| compound | space group | functional | density of states within about 0.2 eV of the Fermi level [states/eV per atom] | mean Fermi velocity [10⁵ m/s] |
|---|---|---|---|---|
| cubic Cu2Ge | Fm-3m | HSE06 | 0.311 | 12.72 |